At the r2SCAN meta-GGA level, TaMo [P4/nmm] shows a bulk elastic modulus of 238 GPa.
At the r2SCAN meta-GGA level, wurtzite-stannite Cu₂MgSiSe₄ shows a bulk elastic modulus of 65 GPa.
According to r2SCAN meta-GGA, intermetallic Nd₂Zn₅Sn [No. 63] has a bulk elastic modulus of 77 GPa.
According to r2SCAN meta-GGA, strontium dialuminate (SrAl₄O₇) [No. 15] has a bulk elastic modulus of 114 GPa.
At the r2SCAN+U level, SrCo2(AsO4)2 [P-1] shows a bulk elastic modulus of 73 GPa.
At the r2SCAN meta-GGA level, intermetallic Y₂Ir₂Cu [No. 71] shows a bulk elastic modulus of 131 GPa.
According to r2SCAN meta-GGA, Sc3Ti2TaN6 [C2/m] has a bulk elastic modulus of 262 GPa.
According to r2SCAN meta-GGA, intermetallic Zr₅Sn₃ [No. 193] has a bulk elastic modulus of 111 GPa.